Simulation summary

DFT (r2SCAN) predicts that Ti₂Mn₃Ga intermetallic (P6₃/mmc, #194) has an unscreened Drude plasma frequency ħω_p of 1.79 eV, a lowest-energy plasmon of 17.74 eV, a localised surface plasmon Q factor (−ε1/ε2) for 633 nm light of 0.00, a solar absorptance of an opaque sample of 42 %, a visible transmittance T_vis at a film thickness of 10 nm of 20 % and an interband ε2 averaged over 800–2500 nm of 42.